Simulation summary

Calculations on arsenic incorporated on the sulfur sublattice in PtS2 (R-3m) with DD-RSH-CAM yield an ε(0/+) − Ev of 0.19 eV, an Ec − ε(0/+) of 1.54 eV, an ε(-/0) − Ev of 0.71 eV and an Ec − ε(-/0) of 1.01 eV.
With r²SCAN with HSE06 band edges, we obtain for fluorine incorporated on the tellurium sublattice in HfCu2Te2S (C2/m) (site 4i at 0.07 0 0.79, in the growth that favours it most) an E_f(q = +1, EF = E_VBM) of 1.54 eV, an E_f(q = 0, EF = E_VBM) of 1.92 eV and an E_f(q = -1, EF = E_VBM) of 2.96 eV.